Calculated properties

## CH₃-functionalized a-SiO₂ with 4.1 Si-CH₃ sites per nm², O atom (in O2; bonded to O, and to C of the surface) of reacted O3 (split into CH3O (with CH3 from the slab, with no bond to the surface) and O2 (on C and Si)), coverage = 0.69/nm2
r2SCAN ΔSCF on r2SCAN+rVV10 geometries results
remark: not checked against measurements; one small patch, and a learned potential made the glass; other products may be lower
initial-state part of the O 1s shift (relative to O bonded to 2 O in gaseous O3): -6.54 eV